Calculated properties

Sn_6 on clean Si(100)-p(2×2) with buckled dimers, lowest form found, unreacted with the surface
functional: DFT (PBEsol)
remark: the same calculation in r2SCAN+rVV10 missed its lab check; a larger cell may hold a lower, longer shape; the program warned about an electronic state; the flat form isn't level
binding energy per atom against free atoms (positive if bound): 3.87 eV

adsorbed tin cluster of 6 atoms on single-layer MoS2, lowest form found, unreacted with the surface
functional: rev-vdW-DF2
remark: the same calculation in r2SCAN+rVV10 missed its lab check; the program warned about an electronic state
binding energy per atom against free atoms (positive if bound): 2.78 eV

molybdenum cluster containing 6 atoms on alpha-cristobalite SiO2(101), single silanol density 4.9 per nm², lowest form found, unreacted with the surface
functional: HSE06+D3(BJ)//r2SCAN+rVV10
remark: the same calculation in r2SCAN+rVV10 missed its lab check; may include a change of the surface itself; rests on an intact structure that is metastable against reacting with the surface
binding energy per atom against free atoms (positive if bound): 2.78 eV
energy to split into adsorbed clusters of 4 and 2 atoms: 3.80 eV

supported Sn_3 cluster on bare MgO(100), lowest form found, unreacted with the surface
functional: rev-vdW-DF2
remark: the same calculation in r2SCAN+rVV10 missed its lab check; the program warned about an electronic state
binding energy per atom against free atoms (positive if bound): 2.37 eV

2-atom Co cluster on chlorinated monoclinic HfO2(-111), with 2.3 terminal Cl and 6.9 bridging Cl per nm², lowest form found, including any reaction with the surface
functional: HSE06+D3(BJ)//r2SCAN+rVV10
remark: the same calculation in r2SCAN+rVV10 missed its lab check; it reacts with the surface, and a lower structure may well be missing
binding energy per atom against free atoms (positive if bound): 1.99 eV

adsorbed niobium cluster of 6 atoms on single-layer WSe2, lowest form found, unreacted with the surface
functional: rev-vdW-DF2
remark: the same calculation in r2SCAN+rVV10 missed its lab check; the program warned about an electronic state
binding energy per atom against free atoms (positive if bound): 4.94 eV

Sn_3 on TiN(111) whose next N layer is fully replaced by NH, lowest form found, unreacted with the surface
functional: DFT (PBEsol)
remark: the same calculation in r2SCAN+rVV10 missed its lab check; the program warned about an electronic state; an idealized termination
binding energy per atom against free atoms (positive if bound): 2.33 eV

a 2-atom Ru cluster on bare Ge(100), with buckled dimers (p(2×2)), lowest form found, including any reaction with the surface
functional: HSE06+D3(BJ)//r2SCAN+rVV10
remark: the same calculation in r2SCAN+rVV10 missed its lab check; an atom lies within the surface; it reacts with the surface, and a lower structure may well be missing; the program warned about an electronic state
binding energy per atom against free atoms (positive if bound): 4.43 eV